We ran r2SCAN meta-GGA on Na2Zn11S12 (space group P-4m2) and found that its modulus of rigidity is 35 GPa and its E is 89 GPa.